Simulation summary

Compound, Space group, Functional, Result, experiment
Cu2S, Pnma, HSE06, computed Eg 0.8 eV, Cu2S (phase not stated): band gap 1.2 eV (0 K)
SnBaSiS4, "P21/m, No. 11", r2SCAN+SOC, magnitude of the valence-band spin splitting 0.00 meV; VB spin-splitting coefficient α 0.00 eV Å; conduction-band spin splitting 0.00 meV; coefficient α of the linear-in-k spin splitting in the conduction band 0.00 eV Å, -
Bi2TiZr3, "Immm, No. 71", r²SCAN, shortest Zr–Ti distance 2.95 Å; shortest Ti–Bi distance 2.96 Å; shortest Zr–Bi distance 3.00 Å, -
WVPbO6, "C2, No. 5", r2SCAN+U, shortest V–O distance 1.86 Å; shortest W–O distance 1.90 Å; shortest Pb–O distance 2.49 Å, -
GaAgBa2N, "P21/m, No. 11", r2SCAN+rVV10, interband imaginary permittivity ε″ at 3 eV 7.6; interband imaginary permittivity ε″ at 5 eV 4.3, -
PdWB, "Cmcm, No. 63", r²SCAN, principal component of the electric field gradient at the boron site 0.26 ×10²¹ V/m²; EFG asymmetry parameter η at the B site 0.50; B quadrupolar coupling constant CQ (absolute value) 0.253 MHz; max. NQR freq. (B) 0.131 MHz, -
Co4Hf3Sc, "Pmmm, No. 47", r²SCAN, magnetization 0.29 T; spin polarization at EF 67 %, -
ZrTaB4, P6/mmm, r²SCAN, stiffness matrix element C11 600 GPa; stiffness matrix element C12 99.8 GPa; stiffness matrix element C13 163 GPa; stiffness matrix element C33 454 GPa; stiffness matrix element C44 255 GPa, -
C8H13NO5S, "Cmc21, No. 36", r2SCAN+rVV10 shifted to the HSE06 gap, "photon energy hν at the 1 per micron onset of direct absorption 4.96 eV; computed energy difference ΔE (absorption onset minus band gap) 0.07 eV; photon energy hν at the 10 per micron onset of direct absorption 5.38 eV; linear absorption coefficient (direct transitions, 589 nm) 0.00 per μm; ideal solar conversion efficiency of a 0.5 micron thick PV cell without phonon-assisted absorption 0.0 %", -
Rb5H4At, C2/m, r2SCAN+rVV10, shortest Rb–H distance 2.86 Å; shortest Rb–At distance 3.67 Å, -
Au3Rb3As2, "R-3m, No. 166", r2SCAN+rVV10, electron effective mass m* 0.34 m_e, -
Ga2Zn2Pd2Mg, "R-3m, No. 166", r²SCAN, product of resistivity and electron mean free path along the least favourable axis 30.0 ×10⁻¹⁶ Ω m², -
Cs2RbMgF6, Fm-3m, HSE06, computed Eg 0.7 eV, -
UBeCsSe3, "Cmcm, No. 63", r2SCAN+rVV10, volume per atom 30 Å3/atom, -
C24H28LiN8PrS4, "I-4, No. 82", r2SCAN+rVV10, mh* (ab plane) 4.4 m_e, -
Au6Ag5Ge, "Immm, No. 71", r²SCAN, interband imaginary permittivity ε″ at 3 eV 8.1; interband imaginary permittivity ε″ at 5 eV 4.5, -
TaCoRhGa, F-43m, r²SCAN, Ta 5d electron count per atom (filled states) 3.9; occupied Ta 5d band center relative to the Fermi level -3.38 eV; Co 3d electron count per atom (filled states) 7.8; occupied Co 3d band center relative to the Fermi level -2.66 eV; Rh 4d electron count per atom (filled states) 8.2; occupied Rh 4d band center relative to the Fermi level -3.74 eV, -
Pt3Mn2Ti, "Cmmm, No. 65", r²SCAN, average Bader charge of Ti 1.49 e; average Bader charge of Mn 0.90 e; average Bader charge of Pt -1.10 e, -
Nb2Ru3Ge2, R3m, r²SCAN, formation energy -0.5 eV atom⁻¹, -
Rh5Ca2Ge4, "Fmmm, No. 69", r²SCAN, interband imaginary permittivity ε″ at 3 eV 9.4; interband imaginary permittivity ε″ at 5 eV 6.8, -
PdIrTi2, "P4/mmm, No. 123", r²SCAN, computed Eg^SOC 0.00 eV, -
Fe4NiIrSi2, P-4m2, r²SCAN, stiffness matrix element C11 378 GPa; stiffness matrix element C12 109 GPa; stiffness matrix element C13 192 GPa; stiffness matrix element C33 291 GPa; stiffness matrix element C44 132 GPa; stiffness matrix element C66 49.3 GPa, -
RbInF4·2H2O, "C2/c, No. 15", r²SCAN, stiffness matrix element C11 55.8 GPa; stiffness matrix element C12 23.6 GPa; stiffness matrix element C13 21.5 GPa; stiffness matrix element C22 32.0 GPa; stiffness matrix element C23 11.0 GPa; stiffness matrix element C33 33.8 GPa, -
Zn4Au3Cu, "R-3m, No. 166", r²SCAN, interband imaginary permittivity ε″ at 3 eV 12; interband imaginary permittivity ε″ at 5 eV 3.9, -